β-H2CdO2, uniaxial strain ε = -1.5% along [0001] / PBE+D3(BJ) / energy relative to the unstrained cell: 0.527 meV/atom / uniaxial stress, positive in tension: -0.758 GPa